Relaxed structures from a DFT study of interstitial Li at the C core of the basal 30° Shockley partial in SiC (P63mc)

They can include metastable forms and reference structures, such as a clean host or a free molecule. Learned potentials proposed many of the starting structures, and made any amorphous part.

The defect in the dipole's cell (C448LiSi448, charge +1), relaxed in r2SCAN:
897
Lattice="19.1785 -20.1684 -0.681 18.2296 20.1684 0.7312 0 0 12.3107" pbc="T T T"
Si 20.821 -2.201 0.132
C 15.402 -0.333 0.085
Si 11.87 0.262 0.051
C 17.268 -17.958 0.193
Si 20.829 -17.333 0.198
C 20.898 -5.354 0.242
Si 19.108 -4.731 0.228
C 19.054 -2.836 0.156
C 24.432 -2.8 0.185
Si 15.498 -2.224 0.191
Si 26.209 -2.137 0.197
C 15.551 -15.435 0.286
C 20.885 -15.443 0.251
Si 19.11 -14.809 0.261
C 19.14 -12.914 0.292
C 24.5 -12.926 0.316
Si 15.584 -12.29 0.325
Si 20.923 -12.289 0.293
C 15.592 -10.405 0.325
C 20.932 -10.399 0.304
Si 17.369 -9.774 0.302
Si 22.712 -9.762 0.325
C 17.363 -7.881 0.284
C 22.706 -7.861 0.318
Si 15.584 -7.265 0.298
Si 20.919 -7.245 0.284
C 15.564 -5.379 0.27
Si 13.785 -4.764 0.31
Si 24.474 -4.696 0.278
C 13.747 -2.869 0.273
Si 10.249 -2.322 0.338
C 13.805 -12.904 0.364
C 10.256 -10.392 0.427
C 26.287 -10.403 0.387
Si 12.036 -9.778 0.375
C 12.033 -7.894 0.355
Si 10.253 -7.289 0.417
Si 26.284 -7.21 0.393
C 10.249 -5.414 0.42
C 26.281 -5.299 0.359
Si 28.069 -9.765 0.454
C 28.066 -7.855 0.479
Si 8.478 -4.788 0.495
Si 29.895 -4.699 0.544
C 8.486 -2.906 0.535
C 31.673 -5.351 0.598
C 29.94 -2.802 0.604
Si 8.665 0.248 0.594
C 3.218 -2.846 0.667
Si 4.994 -2.224 0.651
Si 31.753 -2.192 0.691
C 5.071 -0.329 0.75
C 31.88 -0.298 0.838
Si 3.32 0.311 0.779
Si 35.418 0.32 0.839
Si 30.142 0.344 0.911
C 3.421 2.202 0.878
Si 7.044 2.79 0.944
C 8.845 2.114 0.999
C 30.202 2.242 1.026
Si 33.738 2.844 0.962
C 7.088 4.686 1
Si 5.298 5.34 0.968
Si 7.109 7.864 1.044
Si 28.48 2.971 1.142
Si 10.698 5.302 1.129
Si 32.016 5.373 1.07
C 10.689 7.213 1.128
C 28.49 4.827 1.163
Si 26.71 5.419 1.241
C 26.708 7.297 1.232
Si 12.473 7.855 1.209
Si 28.487 7.903 1.172
C 12.464 9.753 1.218
Si 24.926 10.397 1.227
C 24.928 12.28 1.223
Si 12.472 12.924 1.25
C 24.998 2.252 1.315
C 12.497 4.683 1.261
C 23.182 4.752 1.322
Si 16.08 5.35 1.329
Si 21.405 5.372 1.343
C 16.052 7.244 1.285
C 21.384 7.264 1.31
Si 17.829 7.876 1.305
Si 23.154 7.896 1.284
C 17.817 9.764 1.293
C 23.149 9.776 1.266
Si 14.249 10.39 1.263
Si 19.597 10.398 1.293
C 14.253 12.29 1.283
C 19.603 12.291 1.3
Si 17.827 12.914 1.309
Si 23.157 12.906 1.27
C 17.852 14.804 1.34
C 23.173 14.791 1.301
Si 16.08 15.438 1.34
Si 21.408 15.429 1.337
Si 25.074 0.352 1.437
C 14.342 2.187 1.422
C 19.707 2.215 1.427
Si 12.53 2.788 1.355
Si 17.921 2.837 1.426
Si 23.225 2.864 1.372
C 17.865 4.725 1.359
C 16.131 17.333 1.401
Si 17.92 17.963 1.418
C 23.343 -0.298 1.526
Si 19.813 0.319 1.533
C 18.001 19.858 1.497
C 18.066 -0.324 1.571
Si 14.462 0.296 1.595
C 19.929 -17.96 1.723
Si 18.163 -17.329 1.741
C 16.399 -2.851 1.727
C 21.731 -2.823 1.694
Si 18.156 -2.213 1.683
Si 23.503 -2.182 1.689
C 12.669 -0.357 1.683
C 18.214 -15.44 1.795
Si 16.444 -14.806 1.825
Si 21.788 -14.814 1.799
C 21.818 -12.916 1.83
Si 18.25 -12.291 1.835
C 18.26 -10.403 1.84
Si 20.038 -9.769 1.839
C 14.695 -7.883 1.846
C 20.031 -7.873 1.825
Si 18.249 -7.256 1.816
C 18.228 -5.367 1.779
C 23.582 -5.335 1.82
Si 16.446 -4.745 1.79
Si 21.783 -4.719 1.775
C 27.207 -2.721 1.816
Si 12.833 -2.244 1.801
C 16.47 -12.914 1.855
Si 12.923 -12.277 1.914
Si 23.603 -12.292 1.852
C 12.927 -10.399 1.906
C 23.609 -10.396 1.87
Si 14.702 -9.775 1.866
Si 25.392 -9.758 1.916
C 25.387 -7.848 1.921
Si 12.914 -7.273 1.881
Si 23.597 -7.23 1.862
C 12.894 -5.385 1.863
Si 11.115 -4.764 1.942
Si 27.191 -4.654 1.904
Si 9.364 -9.777 1.974
C 9.362 -7.899 1.961
Si 7.588 -7.279 2.021
Si 28.965 -7.223 2.035
C 7.597 -5.401 2.044
C 11.069 -2.832 1.95
C 28.975 -5.318 2.052
Si 5.836 -4.753 2.105
Si 7.662 -2.263 2.115
Si 29.052 -2.159 2.145
Si 32.581 -4.722 2.161
C 5.875 -2.857 2.164
C 32.631 -2.826 2.229
Si 2.344 -2.211 2.216
C 7.826 -0.368 2.195
Si 34.43 -2.202 2.267
C 2.417 -0.315 2.295
Si 0.663 0.318 2.317
Si 6.019 0.286 2.278
Si 27.636 0.55 2.348
C 34.52 -0.307 2.367
Si 32.761 0.329 2.403
C 6.122 2.174 2.449
Si 4.337 2.821 2.433
C 29.274 -0.294 2.455
C 32.844 2.219 2.497
C 4.392 4.713 2.49
Si 9.779 2.73 2.621
Si 31.091 2.86 2.567
C 9.791 4.645 2.631
C 31.125 4.75 2.615
Si 7.997 5.312 2.563
C 8.007 7.222 2.588
C 27.62 2.368 2.705
Si 29.37 5.417 2.695
C 29.376 7.295 2.703
Si 9.791 7.853 2.656
C 9.786 9.755 2.682
Si 11.569 10.394 2.747
Si 25.852 2.917 2.825
C 25.827 4.791 2.798
Si 13.398 5.328 2.802
Si 24.055 5.396 2.845
C 13.374 7.228 2.763
C 24.043 7.281 2.821
Si 15.155 7.866 2.812
Si 20.494 7.884 2.846
Si 25.817 7.902 2.777
C 15.143 9.757 2.808
C 20.485 9.769 2.83
C 25.815 9.777 2.758
Si 16.926 10.394 2.83
Si 22.262 10.401 2.809
C 11.569 12.3 2.773
C 16.931 12.29 2.843
C 22.267 12.289 2.811
Si 15.152 12.915 2.832
Si 20.494 12.913 2.839
C 11.608 2.132 2.897
C 22.357 2.229 2.93
Si 15.244 2.823 2.949
C 15.191 4.711 2.869
C 20.527 4.735 2.894
Si 18.747 5.361 2.89
C 18.721 7.254 2.851
C 15.177 14.807 2.863
C 20.515 14.8 2.87
Si 18.747 15.434 2.888
C 18.793 17.329 2.947
C 26.055 -0.248 2.99
Si 22.449 0.334 3.046
C 17.039 2.204 2.975
Si 20.579 2.847 2.952
C 15.418 -0.34 3.12
C 20.701 -0.312 3.092
Si 17.162 0.308 3.083
C 19.052 -2.836 3.237
Si 20.818 -2.2 3.212
C 17.268 -17.958 3.27
Si 20.832 -17.333 3.274
C 20.886 -15.443 3.328
Si 19.111 -14.81 3.338
C 15.567 -5.381 3.344
C 20.897 -5.355 3.321
Si 19.107 -4.731 3.307
C 13.753 -2.882 3.319
C 24.449 -2.788 3.261
Si 15.501 -2.231 3.252
Si 26.237 -2.118 3.281
Si 11.795 0.25 3.268
C 15.552 -15.435 3.363
C 13.806 -12.904 3.442
C 19.14 -12.915 3.369
C 24.498 -12.924 3.394
Si 15.584 -12.29 3.401
Si 20.923 -12.29 3.37
C 15.593 -10.405 3.4
C 20.932 -10.399 3.381
Si 17.369 -9.775 3.379
Si 22.712 -9.763 3.402
C 12.033 -7.894 3.432
C 17.364 -7.882 3.36
C 22.705 -7.863 3.396
Si 15.585 -7.267 3.375
Si 20.919 -7.245 3.362
C 26.283 -5.3 3.435
Si 13.789 -4.772 3.377
Si 24.48 -4.69 3.356
C 10.256 -10.39 3.505
C 26.287 -10.403 3.464
Si 12.036 -9.778 3.451
Si 28.07 -9.766 3.53
Si 10.253 -7.291 3.485
Si 26.285 -7.21 3.47
C 10.248 -5.417 3.491
C 28.067 -7.855 3.556
Si 8.476 -4.796 3.583
Si 29.893 -4.7 3.627
C 8.476 -2.919 3.644
Si 10.23 -2.32 3.596
C 31.672 -5.351 3.676
C 3.218 -2.846 3.738
C 29.936 -2.804 3.694
Si 4.994 -2.225 3.719
Si 31.748 -2.188 3.775
C 5.077 -0.329 3.791
Si 3.321 0.311 3.835
Si 8.594 0.261 3.832
C 31.86 -0.294 3.934
Si 35.42 0.32 3.917
Si 30.102 0.352 4.006
C 3.426 2.201 3.951
Si 7.027 2.806 4.024
Si 33.738 2.845 4.039
Si 5.295 5.345 4.045
C 8.807 2.138 4.087
C 30.204 2.24 4.11
C 7.08 4.695 4.079
Si 32.017 5.373 4.147
Si 7.108 7.863 4.12
C 10.224 -0.5 4.157
Si 28.474 2.927 4.229
C 28.486 4.802 4.245
Si 10.701 5.301 4.198
C 10.69 7.21 4.204
C 12.501 4.681 4.335
Si 26.712 5.414 4.319
C 26.709 7.294 4.309
Si 12.473 7.855 4.285
Si 28.487 7.905 4.25
C 12.464 9.752 4.295
C 23.149 9.776 4.343
Si 14.249 10.39 4.34
Si 24.926 10.398 4.304
C 24.929 12.281 4.299
Si 12.472 12.923 4.327
Si 23.157 12.906 4.345
C 24.998 2.261 4.39
Si 12.541 2.791 4.423
Si 23.225 2.865 4.447
C 17.864 4.723 4.437
C 23.182 4.753 4.399
Si 16.079 5.349 4.406
Si 21.406 5.373 4.42
C 16.051 7.244 4.363
C 21.383 7.264 4.387
Si 17.829 7.876 4.383
Si 23.154 7.896 4.362
C 17.817 9.764 4.371
Si 19.597 10.398 4.371
C 14.253 12.29 4.361
C 19.603 12.291 4.378
Si 17.827 12.914 4.387
C 17.852 14.803 4.418
C 23.173 14.791 4.373
Si 16.08 15.437 4.417
Si 21.407 15.429 4.412
Si 25.114 0.369 4.498
C 14.357 2.184 4.495
C 19.705 2.214 4.507
Si 17.92 2.835 4.504
C 16.132 17.332 4.478
Si 17.92 17.962 4.496
C 23.364 -0.289 4.587
Si 14.565 0.291 4.646
Si 19.802 0.319 4.614
C 18.002 19.858 4.576
C 12.884 -0.404 4.688
C 18.044 -0.322 4.653
C 19.932 -17.961 4.8
Si 18.164 -17.331 4.818
C 16.386 -2.845 4.808
C 21.735 -2.821 4.769
Si 18.148 -2.212 4.762
Si 23.507 -2.174 4.761
C 18.215 -15.441 4.872
Si 16.444 -14.807 4.903
Si 21.785 -14.811 4.878
C 16.47 -12.913 4.933
C 21.816 -12.914 4.908
Si 18.25 -12.291 4.913
Si 23.603 -12.292 4.93
C 18.259 -10.403 4.918
C 23.609 -10.396 4.949
Si 14.707 -9.78 4.944
Si 20.038 -9.769 4.917
C 14.706 -7.895 4.923
C 20.03 -7.873 4.903
Si 18.247 -7.255 4.894
Si 23.598 -7.23 4.938
C 12.929 -5.42 4.941
C 18.224 -5.366 4.857
C 23.583 -5.335 4.894
Si 16.44 -4.743 4.869
Si 21.785 -4.717 4.851
C 27.198 -2.732 4.897
Si 12.888 -2.297 4.863
Si 12.924 -12.276 4.991
C 12.928 -10.397 4.984
Si 25.392 -9.757 4.992
C 9.364 -7.891 5.04
C 25.388 -7.847 4.998
Si 12.931 -7.291 4.959
Si 11.154 -4.844 5.016
Si 27.189 -4.657 4.983
C 11.17 -3.009 5.018
Si 9.365 -9.773 5.053
Si 7.587 -7.281 5.101
Si 28.965 -7.224 5.113
C 7.589 -5.405 5.125
C 28.973 -5.322 5.131
Si 5.825 -4.761 5.183
Si 32.582 -4.724 5.238
C 5.839 -2.873 5.243
Si 7.596 -2.268 5.192
Si 29.022 -2.148 5.224
C 32.636 -2.829 5.304
Si 2.351 -2.211 5.294
Si 34.432 -2.202 5.344
C 7.602 -0.37 5.274
C 2.436 -0.315 5.371
C 34.526 -0.307 5.442
Si 0.671 0.316 5.395
Si 5.913 0.301 5.364
C 29.162 -0.263 5.516
Si 32.773 0.33 5.472
C 6.101 2.186 5.53
Si 4.327 2.832 5.513
C 32.848 2.22 5.574
Si 31.095 2.863 5.641
C 4.387 4.72 5.568
Si 7.996 5.315 5.639
Si 9.782 2.753 5.665
C 9.797 4.652 5.708
C 31.126 4.751 5.692
C 8.007 7.222 5.666
Si 9.791 7.853 5.732
C 27.591 2.372 5.779
Si 29.371 5.42 5.764
C 13.373 7.228 5.841
C 29.377 7.296 5.778
C 9.786 9.755 5.759
C 25.816 9.779 5.836
Si 11.569 10.394 5.825
C 10.259 -0.507 5.915
Si 25.837 2.928 5.9
C 15.189 4.711 5.949
C 25.821 4.798 5.878
Si 13.397 5.33 5.879
Si 24.051 5.4 5.922
C 18.721 7.254 5.928
C 24.042 7.284 5.899
Si 15.155 7.866 5.89
Si 20.495 7.884 5.924
Si 25.818 7.903 5.854
C 15.143 9.757 5.886
C 20.486 9.77 5.908
Si 16.926 10.394 5.907
Si 22.262 10.401 5.887
C 11.569 12.299 5.851
C 16.931 12.289 5.921
C 22.268 12.291 5.889
Si 15.152 12.915 5.909
Si 20.495 12.914 5.917
C 15.178 14.806 5.941
C 20.517 14.801 5.948
C 25.948 -0.285 6.047
C 11.647 2.121 5.965
C 22.36 2.229 6.007
Si 15.244 2.824 6.028
Si 20.581 2.847 6.029
C 20.528 4.735 5.971
Si 18.748 5.361 5.967
Si 18.748 15.435 5.966
C 18.797 17.33 6.024
Si 11.958 0.195 6.111
Si 22.46 0.335 6.114
Si 27.59 0.553 6.142
C 17.037 2.204 6.057
C 15.397 -0.332 6.238
C 20.709 -0.312 6.165
Si 17.153 0.31 6.185
C 17.268 -17.958 6.348
C 19.053 -2.835 6.312
C 24.432 -2.8 6.34
Si 15.498 -2.224 6.346
Si 20.82 -2.201 6.288
Si 20.83 -17.333 6.353
C 15.551 -15.435 6.442
C 20.886 -15.443 6.406
Si 19.11 -14.809 6.416
C 19.14 -12.914 6.447
Si 20.923 -12.289 6.448
C 17.363 -7.881 6.439
Si 20.919 -7.245 6.439
C 15.564 -5.378 6.425
C 20.898 -5.354 6.397
Si 19.107 -4.731 6.384
Si 24.474 -4.696 6.434
C 13.745 -2.866 6.426
Si 26.209 -2.137 6.352
C 13.805 -12.904 6.52
C 24.5 -12.926 6.471
Si 15.584 -12.29 6.481
C 15.592 -10.405 6.48
C 20.932 -10.399 6.459
C 26.287 -10.401 6.541
Si 12.036 -9.777 6.531
Si 17.369 -9.774 6.458
Si 22.713 -9.762 6.48
C 12.033 -7.893 6.511
C 22.706 -7.861 6.473
Si 15.584 -7.265 6.453
Si 26.284 -7.21 6.548
C 26.281 -5.299 6.515
Si 13.785 -4.764 6.465
Si 10.251 -2.327 6.493
C 10.257 -10.391 6.582
Si 28.069 -9.765 6.608
C 28.066 -7.855 6.634
Si 10.253 -7.289 6.572
C 10.249 -5.413 6.576
Si 8.478 -4.789 6.65
Si 29.895 -4.699 6.7
C 8.486 -2.904 6.689
Si 8.588 0.216 6.73
C 31.673 -5.351 6.753
C 3.217 -2.846 6.822
C 29.94 -2.802 6.76
Si 4.993 -2.226 6.806
Si 31.753 -2.192 6.846
C 5.071 -0.329 6.904
Si 3.318 0.311 6.934
C 31.88 -0.298 6.993
Si 35.418 0.32 6.994
C 3.423 2.202 7.032
Si 30.142 0.344 7.066
Si 7.037 2.791 7.101
Si 33.738 2.844 7.118
Si 5.296 5.341 7.122
C 8.849 2.113 7.153
C 30.202 2.242 7.181
C 7.09 4.685 7.156
Si 32.016 5.373 7.225
Si 7.107 7.867 7.197
Si 28.48 2.971 7.298
C 28.49 4.827 7.319
Si 10.698 5.307 7.28
C 10.689 7.213 7.282
Si 28.487 7.903 7.328
C 12.496 4.687 7.415
Si 26.71 5.42 7.396
C 16.052 7.245 7.44
C 26.708 7.297 7.387
Si 12.473 7.857 7.363
Si 23.154 7.896 7.44
C 12.464 9.753 7.373
C 17.817 9.764 7.448
C 23.149 9.776 7.421
Si 14.249 10.391 7.418
Si 19.597 10.398 7.448
Si 24.926 10.397 7.383
C 14.253 12.29 7.438
C 24.928 12.28 7.378
Si 12.472 12.924 7.405
Si 23.157 12.905 7.425
Li 10.608 1.141 7.524
C 24.998 2.252 7.471
Si 12.556 2.806 7.508
Si 23.224 2.864 7.527
C 17.865 4.725 7.514
C 23.182 4.752 7.477
Si 16.08 5.351 7.484
Si 21.405 5.372 7.498
C 21.384 7.264 7.465
Si 17.829 7.876 7.46
C 19.603 12.291 7.455
Si 17.827 12.914 7.464
C 17.852 14.804 7.495
C 23.172 14.79 7.456
Si 16.08 15.438 7.495
Si 21.407 15.428 7.493
Si 25.074 0.352 7.592
C 14.349 2.19 7.581
C 19.707 2.215 7.583
Si 17.922 2.837 7.582
C 16.131 17.333 7.556
Si 17.92 17.963 7.573
C 18.061 -0.323 7.728
C 23.343 -0.298 7.681
Si 19.811 0.319 7.689
C 18.001 19.858 7.652
C 21.731 -2.823 7.849
Si 18.154 -2.213 7.84
Si 23.502 -2.182 7.844
C 12.663 -0.35 7.838
Si 14.466 0.3 7.755
C 19.929 -17.96 7.878
Si 18.163 -17.329 7.896
C 18.214 -15.44 7.95
C 18.227 -5.366 7.935
Si 16.444 -4.743 7.946
Si 21.783 -4.719 7.93
C 16.395 -2.848 7.885
Si 16.444 -14.806 7.98
Si 21.787 -14.814 7.955
C 16.47 -12.914 8.01
C 21.817 -12.916 7.985
Si 18.25 -12.291 7.991
Si 23.603 -12.291 8.008
C 18.26 -10.403 7.995
C 23.609 -10.396 8.025
Si 14.702 -9.774 8.022
Si 20.038 -9.768 7.994
C 14.695 -7.882 8.001
C 20.031 -7.873 7.98
Si 12.914 -7.271 8.038
Si 18.249 -7.255 7.971
Si 23.597 -7.23 8.017
C 12.895 -5.381 8.021
C 23.582 -5.335 7.975
C 27.207 -2.722 7.972
Si 12.831 -2.246 7.96
Si 12.923 -12.277 8.069
C 12.927 -10.398 8.061
Si 9.364 -9.777 8.13
Si 25.392 -9.757 8.071
C 9.362 -7.899 8.117
C 25.387 -7.847 8.076
Si 11.114 -4.765 8.099
Si 27.191 -4.654 8.06
C 11.068 -2.832 8.106
Si 7.588 -7.279 8.177
Si 28.965 -7.222 8.191
C 7.597 -5.4 8.2
C 28.975 -5.318 8.207
Si 5.835 -4.754 8.261
Si 32.581 -4.722 8.316
C 5.873 -2.858 8.319
Si 7.658 -2.269 8.274
Si 29.052 -2.159 8.3
C 32.632 -2.826 8.384
Si 2.344 -2.211 8.372
Si 34.43 -2.202 8.423
C 7.814 -0.37 8.354
Si 6.008 0.287 8.439
C 2.417 -0.315 8.451
C 34.52 -0.307 8.522
Si 0.663 0.318 8.473
Si 27.636 0.55 8.503
C 29.274 -0.294 8.611
Si 32.761 0.329 8.558
C 6.122 2.175 8.607
Si 4.335 2.822 8.589
C 4.392 4.714 8.646
C 32.844 2.219 8.652
Si 31.091 2.86 8.722
Si 7.983 5.33 8.722
C 8.003 7.231 8.743
C 9.783 4.684 8.795
C 31.125 4.75 8.77
Si 29.37 5.417 8.85
Si 9.79 7.856 8.812
C 9.786 9.757 8.837
C 27.62 2.368 8.861
Si 9.739 2.818 8.851
C 13.374 7.231 8.918
C 29.376 7.295 8.859
Si 25.818 7.902 8.932
C 25.815 9.777 8.914
Si 11.569 10.395 8.903
C 11.569 12.3 8.929
C 11.588 2.138 9.047
Si 25.852 2.917 8.98
C 15.191 4.713 9.025
C 20.527 4.735 9.049
C 25.827 4.791 8.953
Si 13.399 5.335 8.96
Si 18.747 5.361 9.046
Si 24.055 5.396 9
C 18.721 7.254 9.006
C 24.043 7.282 8.976
Si 15.156 7.868 8.968
Si 20.494 7.884 9.002
C 15.144 9.758 8.963
C 20.485 9.77 8.985
Si 16.926 10.394 8.985
Si 22.262 10.401 8.965
C 16.931 12.29 8.998
C 22.267 12.29 8.967
Si 15.152 12.915 8.987
Si 20.494 12.913 8.995
C 15.178 14.807 9.018
C 20.515 14.8 9.026
Si 18.747 15.434 9.044
C 26.055 -0.248 9.145
C 17.04 2.205 9.131
C 22.357 2.229 9.085
Si 15.249 2.827 9.11
Si 20.579 2.847 9.108
C 18.793 17.329 9.102
C 20.7 -0.312 9.247
Si 17.157 0.309 9.243
Si 22.448 0.334 9.201
C 15.406 -0.336 9.285
C 17.268 -17.958 9.426
Si 20.831 -17.333 9.429
C 19.051 -2.835 9.393
C 24.449 -2.788 9.416
Si 15.497 -2.227 9.411
Si 20.817 -2.2 9.368
Si 26.237 -2.118 9.436
C 15.552 -15.435 9.519
C 20.886 -15.443 9.484
Si 19.11 -14.81 9.494
C 19.14 -12.914 9.524
C 24.497 -12.921 9.55
Si 20.923 -12.289 9.525
C 20.932 -10.399 9.536
Si 17.369 -9.774 9.535
C 17.363 -7.881 9.516
Si 15.584 -7.265 9.531
Si 20.918 -7.245 9.518
C 15.564 -5.378 9.5
C 20.897 -5.354 9.476
Si 13.786 -4.764 9.537
Si 19.107 -4.731 9.462
Si 24.48 -4.69 9.511
C 13.745 -2.869 9.485
Si 11.819 0.233 9.492
C 13.806 -12.904 9.597
Si 15.584 -12.29 9.557
Si 26.284 -12.301 9.597
C 15.592 -10.405 9.555
C 26.287 -10.401 9.62
Si 12.036 -9.777 9.607
Si 22.712 -9.763 9.558
C 12.033 -7.894 9.588
C 22.705 -7.863 9.551
Si 10.252 -7.29 9.64
Si 26.285 -7.21 9.625
C 10.248 -5.416 9.647
C 26.283 -5.299 9.59
C 10.256 -10.39 9.66
Si 28.069 -9.765 9.686
C 28.067 -7.855 9.711
Si 8.475 -4.795 9.74
C 31.672 -5.351 9.831
Si 29.893 -4.7 9.782
C 8.474 -2.916 9.802
C 29.936 -2.804 9.85
Si 10.228 -2.323 9.753
C 3.218 -2.845 9.894
Si 4.994 -2.224 9.877
Si 31.748 -2.187 9.931
C 5.078 -0.328 9.952
Si 3.321 0.311 9.993
Si 8.588 0.266 10.003
C 31.86 -0.294 10.089
Si 35.421 0.32 10.072
C 3.425 2.201 10.107
Si 30.102 0.352 10.161
Si 7.016 2.81 10.192
Si 33.738 2.845 10.195
C 7.076 4.7 10.236
Si 5.291 5.348 10.203
C 10.219 -0.505 10.316
C 8.795 2.148 10.267
C 30.204 2.24 10.265
Si 32.017 5.373 10.302
Si 28.474 2.927 10.384
C 28.486 4.802 10.4
Si 10.702 5.317 10.37
C 10.691 7.22 10.362
Si 12.475 7.859 10.442
Si 28.487 7.905 10.406
C 24.998 2.261 10.545
C 12.5 4.687 10.485
Si 26.712 5.414 10.474
C 16.051 7.245 10.518
C 21.384 7.264 10.543
C 26.709 7.294 10.465
Si 17.829 7.876 10.538
Si 23.154 7.896 10.517
C 12.465 9.755 10.451
C 17.817 9.764 10.526
C 23.149 9.776 10.498
Si 14.25 10.391 10.496
Si 19.597 10.398 10.526
Si 24.926 10.398 10.46
C 14.253 12.291 10.516
C 19.603 12.291 10.533
C 24.929 12.282 10.455
Si 12.472 12.924 10.483
Si 17.827 12.914 10.542
Si 23.157 12.907 10.501
C 23.173 14.791 10.529
C 14.355 2.189 10.648
Si 12.54 2.799 10.588
Si 23.225 2.865 10.602
C 17.864 4.724 10.593
C 23.182 4.753 10.554
Si 16.079 5.35 10.563
Si 21.406 5.373 10.575
C 17.852 14.803 10.574
Si 16.08 15.437 10.573
Si 21.407 15.429 10.568
C 16.132 17.332 10.634
C 23.364 -0.289 10.741
Si 25.114 0.369 10.653
C 19.705 2.214 10.662
Si 17.92 2.835 10.661
Si 17.92 17.963 10.652
C 18.002 19.858 10.731
C 18.044 -0.322 10.809
Si 14.551 0.296 10.819
Si 19.801 0.319 10.769
C 21.735 -2.821 10.924
Si 18.148 -2.212 10.918
Si 23.508 -2.174 10.916
C 12.862 -0.375 10.919
C 19.932 -17.961 10.955
Si 18.164 -17.33 10.973
C 18.214 -15.441 11.028
Si 21.784 -14.81 11.034
Si 18.247 -7.255 11.049
C 18.223 -5.365 11.012
C 23.583 -5.335 11.049
Si 16.439 -4.742 11.024
Si 21.786 -4.717 11.007
C 16.385 -2.845 10.963
Si 12.879 -2.276 11.037
Si 16.444 -14.807 11.058
C 16.47 -12.913 11.088
C 21.816 -12.914 11.063
Si 12.924 -12.276 11.146
Si 18.25 -12.291 11.068
Si 23.602 -12.291 11.087
C 12.928 -10.398 11.139
C 18.259 -10.403 11.073
C 23.609 -10.396 11.104
Si 14.707 -9.78 11.099
Si 20.038 -9.769 11.072
Si 25.392 -9.757 11.149
C 14.706 -7.895 11.079
C 20.03 -7.873 11.058
Si 12.931 -7.291 11.115
Si 23.598 -7.23 11.093
C 12.928 -5.42 11.098
Si 27.189 -4.657 11.138
C 27.198 -2.732 11.053
Si 9.365 -9.773 11.208
C 9.364 -7.891 11.195
C 25.388 -7.847 11.154
Si 11.155 -4.842 11.173
C 11.168 -3.009 11.175
Si 7.587 -7.28 11.256
Si 28.965 -7.224 11.269
C 7.589 -5.405 11.28
C 28.973 -5.322 11.286
Si 5.826 -4.759 11.339
Si 32.582 -4.724 11.393
C 5.842 -2.87 11.399
Si 7.599 -2.254 11.355
Si 29.022 -2.148 11.379
C 32.636 -2.829 11.459
Si 2.351 -2.211 11.45
Si 34.432 -2.202 11.499
C 7.613 -0.356 11.452
C 2.435 -0.314 11.528
Si 5.923 0.303 11.527
C 34.526 -0.307 11.597
Si 0.671 0.317 11.551
Si 32.773 0.33 11.627
C 29.162 -0.263 11.672
C 6.093 2.189 11.689
C 32.848 2.22 11.729
Si 4.324 2.833 11.671
C 4.384 4.721 11.725
Si 31.096 2.863 11.796
C 31.126 4.751 11.847
Si 7.998 5.317 11.798
C 8.007 7.225 11.821
C 27.591 2.372 11.934
Si 9.798 2.748 11.863
C 9.796 4.657 11.865
Si 29.371 5.42 11.919
C 29.377 7.296 11.933
Si 9.791 7.856 11.892
C 9.786 9.757 11.915
C 25.821 4.798 12.033
Si 13.396 5.328 12.039
C 13.373 7.228 11.996
Si 15.155 7.866 12.046
Si 25.818 7.903 12.009
C 15.143 9.758 12.041
C 25.816 9.779 11.991
Si 11.569 10.395 11.981
Si 22.262 10.401 12.043
C 11.569 12.3 12.007
C 22.268 12.291 12.044
C 10.245 -0.515 12.058
C 11.637 2.152 12.111
Si 25.838 2.928 12.055
C 15.189 4.711 12.104
C 20.528 4.735 12.126
Si 18.748 5.361 12.123
Si 24.051 5.4 12.078
C 18.721 7.254 12.084
C 24.042 7.284 12.054
Si 20.495 7.884 12.079
C 20.486 9.77 12.063
Si 16.926 10.394 12.063
C 16.931 12.29 12.076
Si 15.153 12.915 12.065
Si 20.495 12.914 12.072
C 15.178 14.806 12.096
C 20.517 14.801 12.104
Si 18.748 15.435 12.122
C 25.948 -0.285 12.202
C 17.035 2.204 12.212
C 22.361 2.229 12.162
Si 15.239 2.823 12.187
Si 20.581 2.847 12.185
C 18.797 17.33 12.18
C 20.71 -0.312 12.319
Si 17.153 0.31 12.341
Si 22.46 0.335 12.268
Si 27.59 0.553 12.297
